DFT results

PbMgSSe in C2/m
functional: r²SCAN
mean Mg-site bond distance (CN = 6): 2.724 Å

Mg4S2SeTe in No. 12
functional: r²SCAN
mean Mg-site bond distance (CN = 6): 2.738 Å